Simulation summary

Compound & Space group & Case & Method & Remark & Result \\
\hline
RbLaO2 & R-3m & - & HSE06 hybrid DFT & - & computed smallest direct gap 4.832 eV \\
CS2 (carbon disulphide) & P42/mnm & - & evGW0@r2SCAN & - & computed band gap 5.8 eV \\
C5H9I4Hg2NO2 & P1 & - & GAM & doubtful & hole mass (harmonic mean over directions) 2.155 m_e \\
Sc3Ni2Cu & P-3m1 & -1.6% biaxial strain in the (0001) plane & HISS & - & volume 16 Å³ per atom \\
Mg2CdHgTe4 & I-4 & +1.5% biaxial strain in the (001) plane & TASK & - & mean electron effective mass 0.25 electron masses \\
CoGaGe & Pnma & -2.25% biaxial strain in the (001) plane, other dimensions held & r2SCAN meta-GGA & - & density of states within about 0.4 eV of the Fermi level 0.532 states/eV per atom; energy relative to the unstrained cell 13.50 meV/atom; mean in-plane stress, positive in tension -7.273 GPa \\
ordered ZnS0.5Se0.25Te0.25 & Pm & -0.8% biaxial strain in the (001) plane & HSE06 hybrid DFT & - & longest distance from Se to its first shell of neighbours 2.489 Å; strain normal to the (001) plane 0.646 % \\
UNiSb2 & P4/nmm & - & AM05 & not the ground state; doubtful: it includes the strain energy of another functional's geometry & formation energy -0.3 eV per atom \\
Rb2AgRhCl6 & Fm-3m & - & GGA-PBEsol & - & volume 24 Å³ per atom \\
Zn3Ga2Se6 & R3 & +2% biaxial strain in the (10-10) plane, other dimensions held & GGA-PBEsol & - & computed band gap 1.1 eV \\
HfTe2 & P63/mmc & - & r2SCAN+D3(BJ) & - & computed band gap 0.0 eV \\
tetragonal perovskite potassium manganese trifluoride & I4/mcm & +3% uniaxial strain along [001], other dimensions held & GGA-PBEsol & not the ground state & mean distance to the nearest neighbour 2.250 Å; shortest distance from F to its first shell of neighbours 2.099 Å; longest distance from F to its first shell of neighbours 2.167 Å \\
NbNi7 & Fm-3m & - & GGA-PBEsol & - & volume 11 Å³ per atom \\
Cs2GeClBr3 & Immm & - & WC & - & mean electron effective mass 0.20 electron masses \\
AgPd4Sn & F-43m & - & r2SCAN meta-GGA & - & bulk modulus 134 GPa \\
Ta3Mn2Pd & P4/mmm & - & MACE-MPA-0 (machine-learned potential) & - & bulk modulus 207 GPa \\
Ag2ZrSSe2 & Cmc21 & - & r2SCAN0 & - & computed smallest direct gap 2.500 eV \\
ordered Sn0.1875Ge0.75Si0.0625 & R3m & - & TM & doubtful: it includes the strain energy of another functional's geometry & formation energy 0.1 eV per atom \\
ordered Sr2AsCl0.5Br0.5 & P-1 & at 1.5 GPa & r2SCAN meta-GGA & - & hole mass (harmonic mean over directions) 0.360 m_e \\
CaCd & Fd-3m & - & r2SCAN meta-GGA & - & formation energy -0.3 eV per atom \\
Zr3AlC & Pm-3m & -0.5% biaxial strain in the (001) plane & LAK & - & computed band gap 0.0 eV \\
Co3Pd & P63/mmc & no spin & DFT-LDA & doubtful: it includes the strain energy of another functional's geometry & energy relative to the ferromagnetic start 246.1 meV per Co atom \\
Al4NP2As & Pmm2 & - & HSE06 hybrid DFT & - & formation energy -0.7 eV per atom \\
RbK2Cu3Sb2 & R-3m & on the lattice of RbK2Cu3As2 & PET-MAD-S 1.6 (machine-learned potential) & - & shear modulus (Hill average) 15.54 GPa; Young's modulus (Hill average) 41.31 GPa; elastic constant C11 54.45 GPa; elastic constant C12 33.49 GPa; elastic constant C13 28.88 GPa; elastic constant C33 72.15 GPa \\